DFT results

HSE06 predicts that the (001) facet of monoclinic wolframite-type copper tungstate (7.5 Å thick) (remark: not the ground state) has an electron affinity of 6.11 eV.
LDA gives the (100) facet of AlIn₃N₅Sc (Imm2) (3.4 Å thick) an electron affinity of 3.75 eV.
In the lab, BeO (P63mc) shows an electron affinity of 1.5 eV. rMGGAC predicts that the (110) facet of BeO (beryllium oxide) (F4̄3m) (5.4 Å thick) has an electron affinity of 0.98 eV.
PBEsol predicts that the (100) surface of CaTi2WO8 (C2/m) (7.0 Å film) has an electron affinity of 4.53 eV.
HSE12 predicts that the (001) facet of CaLiSb (Pnma) (12.3 Å thick) has an electron affinity of 1.61 eV.
r2SCAN+rVV10 predicts that the (112̄0) facet of AlCrF₆ (R3̄) (12.4 Å thick) has an electron affinity of 6.28 eV.
PBEsol+D3 predicts that the (010) surface of In3GaPAs3 (Cm) (10.5 Å film) has an electron affinity of 4.05 eV.
HSE06 gives the (001) facet of BaBr₂H₄O₂ (C2/c) (15.2 Å thick) an electron affinity of 1.62 eV.